DFT results

wurtzite ZnO (10-10) slab model (space group P63mc, 6 cation layers, no substrate), 2 adsorbed HCl per face in a 2×1 cell (34 Å²)
functional: r²SCAN+rVV10
remark: not checked against measurements
longitudinal surface stress along the 6.46 Å edge of the surface cell (negative if compressive): 1.74 N/m
surface stress f_⊥ (perpendicular to the 6.46 Å cell edge, positive for tension): 0.32 N/m
abs. shear surface stress (along the 6.46 Å cell axis): 0.00 N/m